Calculated properties

GeSi3O8 in Cmmm / DFT-PBEsol / first-shell Si bond distance (max.): 1.847 Å